Compound  Space group  Case  Method  Remark  Average volume per atom [A^3/atom]
In4PSb3  R3m  -1.5% biaxial strain in the (0001) plane  PET-OMAD-S (machine-learned potential)  -  32
B$_4$P$_3$Sb  P3m1  uniaxial [1$\bar{1}$00] strain of +0.5%  PET-OMat-S (machine-learned potential)  -  13
SnTiSr$_2$O$_6$  C2/m  -  rigid-ion Morse (force field)  doubtful  13
ZrTaNb4N6  P-6m2  -  GAM  -  11